fergusonite LaNbO4 (space group C2/c) was studied in r2SCAN meta-GGA, where its phonon thermal conductivity κ_ph in the direction where it is highest, from the Boltzmann equation with r2SCAN at 300 K equals 3.22 W/(m·K).

Within r2SCAN meta-GGA, RhOsHf2 (space group P4/mmm) is found to have a formation energy of -0.8 eV atom⁻¹.

Within r2SCAN meta-GGA, Sn2Ge (space group P4_2/ncm) is found to have a cell volume per atom of 32 Å3/atom.

Within HSE06 hybrid DFT, Pd3GeO8 (space group R-3m) is found to have a calculated bandgap energy of 3.0 eV.

Within r2SCAN meta-GGA, MgEuSr2Si2O8 (space group P2_1/c) is found to have a calculated bandgap energy of 1.0 eV.

BaSrCu4O8 (space group Cmmm) (temperature: 300, mass of: Sr, mass: 137.3) was studied in Boltzmann equation in r2SCAN, with Sr's mass set to 137.3, where its wave-like tunneling fraction of the lattice thermal conductivity at 300 K from the Boltzmann transport equation in r2SCAN with the mass of one element altered equals 3.84 %, its relative weight of four-phonon processes in the scattering of heat-conducting phonons at 300 K after changing the mass of one atomic species (r2SCAN Boltzmann transport) equals 10.7 %, its phonon mean free path at 50% cumulative lattice thermal conductivity at 300 K (BTE, r2SCAN, one element's mass changed) equals 13.7 nm, its a-axis lattice thermal conductivity κ_lat at 300 K with mass substitution on one element (r2SCAN, phonon BTE) equals 26.98 W/(m·K), its phonon thermal conductivity along the b axis at T = 300 K from r²SCAN Boltzmann transport calculations with the mass of one atomic species modified equals 4.90 W/(m·K) and its c-axis lattice thermal conductivity at 300 K from the Boltzmann transport equation in r2SCAN with the atomic mass of one element altered equals 3.30 W/(m·K).

GaFeN2 (space group I-42d) was studied in HSE06 hybrid DFT, where its calculated E_g (direct) equals 3.44 eV and its calculated band gap with SOC equals 3.13 eV.

BeZn5Se4Br4 (space group P222) was studied in a calculation of effective masses (r2SCAN on HSE06's structure, without spin-orbit coupling), where its electron DOS mass equals 0.43 m_0, its hole DOS mass equals 1.86 m_0, its avg. m_h* equals 1.02 m_0, its minimum energy separation to the next conduction band for states near the CBM equals 0.84 eV, its electron effective mass in the lightest direction equals 0.20 m_0 and its m*_e along the heaviest axis equals 18.19 m_0.

Within r2SCAN+rVV10, Ga2CoMg (space group I4/mmm) is found to have a second-highest principal plasma energy divided by the highest of 1, a flat-surface solar absorptance of 46 %, a daylight transmittance at a film thickness of 10 nm of 20 %, a −ε′/ε″ (633 nm) of 0.00, a reflectivity at 633 nm of 50 % and a reflectivity difference ΔR between polarisations at λ = 633 nm of 8 points.

Within the Bethe-Salpeter equation for an X-ray absorption spectrum (on r2SCAN's bands), nitrogen trifluoride (space group P6_3mc) is found to have a F K-edge XANES first-peak cross section (BSE) of 4.81 Mb.

Hf7CeO16 (space group P2) was studied in r2SCAN meta-GGA, where its crystallographic density D_x equals 9.06 g/cc, its decomposition energy ΔE_d (compound minus competing phases) equals 55 meV/atom and its cohesive energy equals 7.65 eV atom⁻¹.

AuAlSi2As4 (space group I-4) (temperature: 600, bands: hse06, carriers: electrons, doping: 19) was studied in AMSET without the carriers' screening of phonons (r2SCAN's bands fitted to HSE06's, with spin-orbit coupling), where its electron POP scattering rate at 600 K (undoped crystal) equals 7.5 per ps and its n-type Seebeck coefficient S (10¹⁹ cm⁻³, 600 K, AMSET) equals -217 uV/K.